Calculated properties

According to HSE06, MgHg3Ge2Se8 in C2 has a calculated band-gap energy of 1.33 eV.

According to HSE06, cubic perovskite PbTiO3 has a calculated band-gap energy of 2.66 eV.

According to RPBE, HfZrTi2Se8 in C222 (remark: doubtful: it includes the strain energy of another functional's geometry) has a ΔH_f of -0.97 eV per atom.

According to PBE, PdNiSi2 in Pmn2_1 (-3% (100) biaxial strain) has a mean atomic volume of 13.4 Å³/atom.

According to PBE, Sc2InN3 in Immm (uniaxially strained by -1.2% along [100]) has a d_max from In to its first coordination shell of 2.341 Å and a mean lateral strain ε_lat of 0.258 %.

At the GW (G0W0 from PBE) level, HfSiO4 in F-43m shows a calculated smallest direct gap of 7.003 eV.

According to PBEsol, CoCu in Cmmm (at p = 10 GPa) has a mean atomic volume of 10.5 Å³/atom.

According to PBEsol, SnGe3Si2N8 in Imm2 has a hole effective mass (harmonic mean over directions) of 0.911 m₀.